HSE06 on r2SCAN geometries gives a Zn atom (bonded to 4 O; 3.45 Å from the defect) at an O vacancy (charge 0; the missing O was bonded to 2 In and 2 Zn; nearest metals In at 1.7 Å, Zn at 2.3 Å, In at 2.5 Å, Zn at 2.6 Å and Zn at 3.1 Å) in amorphous In-Zn oxide (In:Zn = 1:3) (remark: such values missed their lab check; a learned potential made the glass; it may ionize in a larger cell; includes a lasting rearrangement of the glass; the sign means little, as η is near 1) a C_Q(⁶⁷Zn) of -17.8 MHz. binary-encounter-Bethe (BEB) theory on Hartree-Fock orbitals with an ωB97M-V threshold gives gaseous Si(OMe)3(OCH2CF3) (name: trimethoxy(2,2,2-trifluoroethoxy)silane) (remark: not checked against measurements) a total electron impact ionisation cross-section at 100 eV of 22.0 Å², a total electron impact ionisation cross-section at 200 eV of 19.0 Å², a total electron impact ionisation cross-section at 500 eV of 11.9 Å² and a total electron impact ionisation cross-section at 1000 eV of 7.43 Å². PBEsol gives the band of the antisymmetric Si-N stretch of N bonded to two C and Si (one mode per cell) at the reacting site after the step N-H* + SiMe2(NMe2)2 → N-SiMe(NMe2)2* + CH4 on β-Si3N4(0001) functionalized with NH2 at 6.0/nm² and NH at 6.0/nm² (simulation cell of 1.5 nm²) (remark: the product may have lower forms) an avg. bond length (stretching bonds) of 1.744 Å. r2SCAN+rVV10 predicts that sphalerite-type AlN with Be and Hf occupying 16.7% and 16.7% of the cation sublattice, respectively (cell and ions relaxed to zero stress, single Al32Be8Hf8N48 SQS cell) has an effective coordination number of aluminum of 4.0, an average bond distance of Al to its bonded neighbors of 1.895 Å, an effective coordination number of hafnium of 4.0, an average bond distance of Hf to its bonded neighbors of 2.030 Å, an effective coordination number of beryllium of 3.8 and an average bond distance of Be to its bonded neighbors of 1.828 Å. RPBE//rev-vdW-DF2 gives the reaction Si2H6* → SiH3SiH2* + H* on Si-terminated C54-TiSi2(111) precovered with 4.4 CH3CH(CH3)O per nm² (1.36 nm² cell) (remark: not checked against measurements; the surface itself rearranges; the layer rearranges into a lower form than its reference; an adsorbed state may be short-lived; the layer rearranges into a higher form than its reference, and a lower one may exist; the layer has a lower arrangement that the search missed; the search may have missed a lower arrangement of the layer) a reaction energy E_rxn, non-interacting separate adsorbates of 1.60 eV. transition-state theory on rev-vdW-DF2//r2SCAN+rVV10 predicts that the reaction C2H5O* + H2 → EtOH + H* at a full inhibitor layer of ethanol (bound by EtOH + OH* → C2H5O* + H2O; 5.4 per nm²) on amorphous Al2O3 film surface with an areal OH density of 7.2/nm² (at a gas pressure of 10 Pa, in a 1.11 nm² simulation cell) (remark: r2SCAN+rVV10 missed its lab check on layers' densities and losses; one patch of a glass that a learned potential made; the loss may only thin the layer; the reference surface relaxed to a lower form; the slab has a lower form) has a log10 of the net rate per site in s⁻¹ at 150 °C, ignoring competing reactions of -16.0, a log10 of the net rate per site in s⁻¹ at 250 °C, ignoring competing reactions of -11.7, a log10 of the net rate per site in s⁻¹ at 350 °C, ignoring competing reactions of -9.2 and a log10 of the net rate per site in s⁻¹ at 450 °C, ignoring competing reactions of -7.6. HSE06 on r2SCAN+rVV10 geometries predicts that polar orthorhombic (Pca21) HfO2 with Mg on 3.12% of the cation sites and compensating vacancies on 1.56% of the O sites ((111) film at +2% biaxial strain, one quasi-random Hf31MgO63 cell, uniform polarization reversal with oxygen crossing the cation planes, through Pbcm) (remark: not checked against measurements) has a transition-state energy for polarization switching, relative to the initial polar state of 193.4 meV per formula unit. DD-r2SCAN predicts that a carbon–oxygen defect pair (C_As–O_As) in zinc-blende aluminum arsenide (most stable configuration of each charge state) (remark: the pair may not be bound; not checked against measurements) has an ε(0/2-) − E_v of 1.93 eV, a pressure dependence of the (0/-2) level above E_V, d(E_T − E_V)/dP of -11 meV/GPa and a d[E_C − ε(0/-2)]/dP of -8 meV/GPa. HSE06 gives a substitutional cobalt dopant in cubic diamond (carbon) a nearest-neighbor Co-C distance (charge state -2) of 1.77 Å and an off-center distance of the Co dopant, charge state -2 of 0.00 Å. CCSD(T)//ωB97X-D3(BJ) gives the reaction AsClBr(g) + e⁻ → AsBr⁺(g) + Cl⁻(g) + e⁻ (remark: not checked against measurements) a thermochemical threshold at 0 K of 8.25 eV. r2SCAN+rVV10 gives the short-circuited MoSi2/o-Hf0.5Zr0.5O2/MoSi2 heterostructure (polar Pca2_1 phase, Si-terminated electrodes, all layers (001)-oriented) (8 cation planes thick, ordered alloy, tetragonal MoSi2 strained to fit the film, abrupt single-domain model, polarization counted from cubic fluorite) (remark: not checked against measurements) a polarisation along the film normal at mid-thickness as a proportion of its bulk value of 116 %. r2SCAN gives an O atom (bonded to 2 Ga and 1 Zn; 3.35 Å from the defect) at an O vacancy holding one H (charge -1; as H on metal; the missing O was bonded to 1 In, 1 Ga and 2 Zn; nearest metals Zn at 1.9 Å, Zn at 1.9 Å, In at 2.5 Å, Ga at 2.9 Å and In at 3.4 Å) in amorphous oxide with a metal composition of In:Ga:Zn = 1:1:2 (remark: such values missed their lab check; a learned potential made the glass; it may ionize in a larger cell; metals trap two of the electrons, and in HSE06 such forms are almost never as stable as charge +1; includes a lasting rearrangement of the glass) a nuclear quadrupole coupling constant C_Q of ¹⁷O of 5.65 MHz and an electric field gradient asymmetry parameter of 0.53. scalar-relativistic r2SCAN gives the isolated neutral Ga–Tl diatomic system (lowest electronic state found, relative to the separated-atom limit) (remark: not checked against measurements; lacks spin-orbit coupling, which matters here) an interaction energy at a separation of 1.8 Å of 4.844 eV, an interaction energy at a separation of 2 Å of 1.065 eV, an interaction energy at a separation of 2.2 Å of -0.535 eV and an interaction energy at a separation of 2.4 Å of -1.134 eV. ωB97M-V//ωB97X-D3(BJ) gives the gas-phase dissociative ionization e⁻ + SiH2Me → SiH2 + CH3⁺ + 2 e⁻ (remark: not checked against measurements) a thermochemical threshold at 0 K of 12.40 eV. r2SCAN+rVV10 predicts that the reaction [C5H13O2Si]* + Ru(tmm)(CO)3 → [C5H13O2Si]Ru(tmm)(CO)2* + CO (Ru(tmm)(CO)3 = tricarbonyl(trimethylenemethane)ruthenium) at a full inhibitor layer of trimethoxy(propyl)silane (bound by Si(nPr)(OMe)3 + H* → SiC5H13O2* + CH4O; 2.5 per nm²), less one molecule per cell, on amorphous HfO2 film surface with an areal OH density of 6.7/nm² (supercell area of 1.19 nm²) (remark: not checked against measurements; an unconfirmed saddle; one patch of a glass that a learned potential made) has a ΔE‡ relative to the separated reactants of 1.15 eV and an activation energy E_a referenced to the adsorbed state of 1.85 eV. r2SCAN+rVV10 gives the etch step (*O)2Si(CH3)2 + HF(g) + H2O(g) → (*O)SiF(CH3)2 + *OH + H2O(g) (HF breaking the Si-O back bond, with H2O as the proton's relay) on a-SiO2 (4.1 Si-CH3/nm²) (1.45 nm² slab cell, reaction at the Si with starting bonds of 1.64 and 1.65 Å to O and 1.84 and 1.85 Å to C, of which the 1.65 Å one is cleaved) (remark: this method missed its lab check on barriers; may include the release of crowding strain; one patch of a glass that a learned potential made; one site of one small amorphous model) a saddle-point energy relative to the separated-reactant asymptote of 0.12 eV and a reverse activation energy relative to the adsorbed products of 1.06 eV.